With BLYP, we obtain for NbPd3 in #194 (remark: doubtful: it includes the strain energy of another functional's geometry) a formation energy of -0.33 eV per atom.

Calculations on CsKAg2O4 in #5 with TM yield a formation energy of -0.69 eV per atom.

Calculations on Pb4Ge3Sn in #156 with DFT-r2SCAN yield a theoretical band gap of 0.00 eV.

Calculations on MoZn2Al in #123 (+4.5% shear strain between [100] and [001]) with PET-OMAD-S (machine-learned potential) yield a lowest optical phonon at the zone centre (negative if imaginary) of 164.5 cm⁻¹.

Calculations on WTiAl10 in #149 with DFT-PBEsol yield a volume of 15.5 Å³ per atom.

With DFT-r2SCAN, we obtain for Cd6Te4SSe in Cm a hole mass (harmonic mean over directions) of 0.283 m_e, a highest zone-centre vibration of the computed cell of 256.2 cm⁻¹ and an energy of mixing from Cd6S5Se and Cd6Te5Se in the P31m structure of 6.310 meV/atom.

Calculations on BeZnCd4Se6 in #8 with DFT-HSE06 yield a volume of 25.5 Å³ per atom.

With DFT-HSE06, we obtain for SnSeS4 in #10 (at 4 GPa) a theoretical smallest direct gap of 2.080 eV.

With DFT-PBEsol, we obtain for AgCuAl2Se4 in I-4 (at 4 GPa) a volume of 21.5 Å³ per atom.

With rev-vdW-DF2, we obtain for Ir4NiSi2 in R-3m (+4.5% biaxial strain in the (0001) plane, other dimensions held) a density of states within about 0.2 eV of the Fermi level of 0.673 states/eV per atom.

Calculations on Ta2TiC3 in #71 with DFT-HSE06 yield a theoretical band gap of 0.00 eV.

Calculations on Cs5HBr4 in #12 with r²SCAN+D3(BJ)-ATM+SOC (remark: doubtful: it includes the strain energy of another functional's geometry) yield a formation energy of -1.78 eV per atom.

Calculations on Ba2InO3Br in #129 (-2% biaxial strain in the (001) plane) with r²SCAN+D3(BJ) yield a static dielectric constant of 15.5.

With mBJ, we obtain for ZnTe in #216 (+6.75% shear strain between [001] and [110]) a theoretical smallest direct gap of 2.182 eV. As measured, unstrained ZnTe (sphalerite, F-43m) has a band gap of 2.25 eV (at Γ).

Calculations on TiPt3S6Se2 in P3m1 with GFN1-xTB (tight binding) (remark: doubtful: it relaxed to a cell whose proportions differ from the given one's by over 8%) yield a density of states within about 0.4 eV of the Fermi level of 0.834 states/eV per atom.

With DFT-r2SCAN, we obtain for W4Nb3 in #166 (on the lattice of Ta4Nb3) a mean distance to the nearest neighbour of 2.792 Å and a mean distance from the W site to its 8 nearest neighbours of 2.849 Å.

Calculations on Ca2HgZnS4 in #160 with DFT-r2SCAN yield a hole mass (harmonic mean over directions) of 0.451 m_e.

With optB88-vdW, we obtain for Mn2CoPt9 in #164 (remark: not the ground state) a net magnetic moment of 0.94 μB per atom.

Calculations on Na2Hf2O5 in #12 (-0.75% uniaxial strain along [100]) with DFT-PBEsol yield a lowest optical phonon at the zone centre (negative if imaginary) of 33.07 cm⁻¹, a mean electronic relative permittivity of 3.094 and a long-wavelength refractive index (mean over directions) of 1.759.

Calculations on monoclinic Ga2S3 in #9 with WC yield a formation energy of -0.67 eV per atom. In experiments on it, the formation enthalpy is -122.8 kcal/mol (298 K).

Calculations on LaY4Au in #123 with HSEsol+SOC yield a density of states within about 0.2 eV of the Fermi level of 1.111 states/eV per atom.

Calculations on LaAg2Al2 in #139 (at 6 GPa) with DFT-HSE06 yield a lowest optical phonon at the zone centre (negative if imaginary) of 67.47 cm⁻¹.

Calculations on Rh6CuNiAl4 in #139 (-0.75% biaxial strain in the (100) plane) with PET-OMat-S (machine-learned potential) yield a lowest optical phonon at the zone centre (negative if imaginary) of 74.61 cm⁻¹.

With PBEsol+D4, we obtain for CsNaH2 in R3m a theoretical band gap of 2.42 eV.

With DFT-PBEsol, we obtain for Ag2In2Se3S in #6 a lowest optical phonon at the zone centre (negative if imaginary) of 19.91 cm⁻¹.

With WC, we obtain for MgLaAuP2 in #156 a mean electron effective mass of 0.43 electron masses.

With DFT-PBEsol, we obtain for K5InO2S in #123 a density of 2.433 g/cm³, a mean distance to the nearest neighbour of 2.544 Å, a lattice constant a of 5.183 Å, a lattice constant c of 9.513 Å and a mean distance from the In site to its 2 nearest neighbours of 2.112 Å.

Calculations on Hf2RuN3 in #71 (on the lattice of Hf2NbN3) with DFT-PBEsol (remark: without LO-TO splitting) yield a highest zone-center phonon frequency of 598 cm⁻¹.

Calculations on InGa5B2P8 in #160 (on the lattice of InGa5B2As8) with DFT-HSE06 yield a theoretical band gap of 0.69 eV.

Calculations on Ga3Al2N4P in Cm with PET-OMat-S (machine-learned potential) yield a volume of 12.7 Å³ per atom.

Calculations on MgZrCo in Cmcm (at 6 GPa) with r²SCAN+rVV10 yield a density of states within about 0.2 eV of the Fermi level of 0.632 states/eV per atom.

With PET-OMat-S (machine-learned potential), we obtain for Hf4GaGeC2 in #187 (remark: without LO-TO splitting) a highest zone-center phonon frequency of 580 cm⁻¹.